DFT results

LAK with a full core hole on r2SCAN geometries run on low-density amorphous InGaZnO₄ (5.24 g/cm³), O atom (neighbours Ga at 1.80 Å (which has 4 O), In at 2.06 Å (5 O), Zn at 2.19 Å (5 O)), sample 5, generated by quenching, no defect introduced, smeared by 1 eV, energy axis anchored to the peak position measured for ZnO (remark: such values missed their lab check; a learned potential made the glass) finished: O K-edge XANES onset energy at σ = 0.25 Mb = 531.38 eV, O K-edge XAS centroid (528–548 eV) = 538.43 eV, O K-edge XAS peak position (1st of 3 peaks) = 533.6 eV, position of the 2nd of 3 oxygen K-edge absorption peaks = 537.2 eV, energy of the 3rd of 3 peaks in the O K-edge XAS spectrum = 543.6 eV